Task: estimate the r2SCAN+rVV10 shifted to the HSE06 gap result for PtS2 (P21/c).
Answer: computed offset of the absorption onset above the band gap 0.19 eV, direct absorption onset at α = 10 μm⁻¹ 3.03 eV, direct absorption coefficient at 589 nm 0.00 per μm and ideal PCE at 0.5 μm absorber thickness (direct transitions only) 9.9 %

Task: estimate the r2SCAN+rVV10 shifted to the HSE06 gap result for K$_{2}$RaBr$_{6}$ (P$\bar{1}$).
Answer: computed offset of the absorption onset above the band gap 0.00 eV, direct absorption onset at α = 10 μm⁻¹ 3.05 eV, direct absorption coefficient at 589 nm 0.00 per μm and ideal PCE at 0.5 μm absorber thickness (direct transitions only) 4.0 %

Task: estimate the r2SCAN+rVV10 shifted to the HSE06 gap result for K$_{2}$ZrTeS$_{2}$ (Cmcm).
Answer: computed offset of the absorption onset above the band gap 0.67 eV, direct absorption onset at α = 10 μm⁻¹ 2.65 eV, direct absorption coefficient at 589 nm 0.43 per μm and ideal PCE at 0.5 μm absorber thickness (direct transitions only) 15.2 %

Task: estimate the r2SCAN shifted to the HSE06 gap result for Bi$_{3}$RuO$_{7}$ (C222$_{1}$).
Answer: computed offset of the absorption onset above the band gap 0.17 eV, direct absorption onset at α = 10 μm⁻¹ 1.37 eV, direct absorption coefficient at 589 nm 28 per μm and ideal PCE at 0.5 μm absorber thickness (direct transitions only) 28.8 %